First-principles data

DFT (PBEsol) run on otherwise H-covered Si(001)-2×1, band of the Si-H stretch of SiH2 bonded to two Si (the higher in wavenumber of 2 such; one mode per cell) at the reacting site before the step Cl* + H* → HCl(g) (with both atoms from the first of two neighbouring top atoms that aren't dimerised (SiH-Cl and SiH-H); each site atom also has an outer H), 2.4 nm² cell (remark: not checked against measurements; rough, from few k-points) finished: per-cell infrared absorption intensity summed over x and y in the surface plane = 4.3 km/mol
rev-vdW-DF2 run on β-Si3N4(0001) with 6.0 NH2 and 6.0 NH per nm², band of the antisymmetric N-C stretch of CH3 bonded to N (mixed with the skeletal bend at Si bonded to two C and two N; one mode per cell) at the reacting site after the step N-H* + SiMe2(NMe2)2 → N-SiMe2(NMe2)* + HNMe2, 1.5 nm² cell (remark: not checked against measurements; the product may have lower forms) finished: I_IR per cell (E ⊥ surface) = 3.6 km/mol
rev-vdW-DF2 run on alpha-cristobalite SiO₂ (101) surface carrying 4.9 × 10¹⁴ single silanols/cm², band of the skeletal bend at Si bonded to C and three O (mixed with the skeletal bend at C bonded to two C and Si; skeletal bend at CH bonded to two C; one mode per cell) at the reacting site after the step O-H* + SiPh(OMe)3 → O-SiPh(OMe)2* + MeOH, cell area 1.6 nm² (remark: not checked against measurements; the product may have lower forms) finished: I_IR per cell (E ⊥ surface) = 0.0 km/mol
DFT (PBEsol) run on OH-terminated α-Al₂O₃(0001) with 15.3 bridging OH nm⁻², band of the antisymmetric C-H stretch of CH3 bonded to N (the higher in wavenumber of 2 such; 2 modes per cell) at the reacting site after the step O-H* + SiMe2(NMe2)2 → O-SiMe2(NMe2)* + HNMe2, cell area 1.4 nm² (remark: not checked against measurements; the product may have lower forms) finished: I_IR per cell (E ⊥ surface) = 0.3 km/mol
r²SCAN+rVV10 run on hydroxyl-terminated monoclinic HfO₂(1̄11) with 2.3 terminal and 2.3 bridged OH per nm², band of the bend of OH bonded to two Hf (the higher in wavenumber of 2 such; one mode per cell) at the reacting site after the step O-H* + SiMe3Cl → O-SiMe3* + HCl, cell area 1.3 nm² (remark: not checked against measurements; the product may have lower forms) finished: I_IR per cell (E ⊥ surface) = 110 km/mol